formula & symmetry & system & functional & remark & result \\
\hline
OsO3 & P6/mmm & - & r²SCAN+SOC & - & DOS near E_F (about ±0.2 eV) 0.465 states/eV per atom; Fermi velocity averaged over the Fermi surface 5.734 10⁵ m/s \\
SrNiGa6 & P4/mmm & at the lattice parameters of CaNiGa6 & optPBE-vdW & - & DOS near E_F (about ±0.2 eV) 0.301 states/eV per atom \\
BaSr2Li4 & Immm & - & HISS & doubtful: it relaxed to a cell whose proportions differ from the given one's by over 8% & DOS near E_F (about ±0.2 eV) 0.683 states/eV per atom \\
VPt7 & Fm-3m & - & r2SCAN & - & DOS near E_F (about ±0.2 eV) 1.278 states/eV per atom; electron spin polarization in an energy window around E_F 28.88 %; largest single-site spin moment (m_max) 1.964 μ_B \\
MnFe5GeGa & Amm2 & - & rMS-RPBEl & - & DOS near E_F (about ±0.2 eV) 0.711 states/eV per atom; electron spin polarization in an energy window around E_F 14.16 %; largest single-site spin moment (m_max) 2.306 μ_B \\
La4Rh2Cu3Au & Cm & -1% biaxial strain in the (001) plane & r2SCAN & - & DOS near E_F (about ±0.2 eV) 0.578 states/eV per atom \\
PuPt2Si2 & P4/nmm & +0.5% (001) biaxial strain & PBEsol & not the ground state & DOS near E_F (about ±0.2 eV) 2.214 states/eV per atom; electron spin polarization in an energy window around E_F 77.91 %; largest single-site spin moment (m_max) 4.941 μ_B; energy relative to the unstrained structure 0.424 meV atom⁻¹; half-trace of the in-plane stress tensor (compression negative) 0.816 GPa \\
Sn2NbS6 & - & sheet & PBEsol & - & DOS near E_F (about ±0.2 eV) 0.200 states/eV per atom \\